First-principles data

Calculations on K₄ZnAs₂ (R3̄m) with HSE06 hybrid DFT yield a calculated band gap of 1.4 eV.
Calculations on cubic LiZnSb with HSE06 hybrid DFT yield a calculated band gap of 1.4 eV.
Calculations on LiMgSb (F-43m) with HSE06+D3 yield a calculated band gap of 1.6 eV.
Calculations on half-Heusler ThRhSb with HSE06 hybrid DFT yield a calculated band gap of 1.2 eV.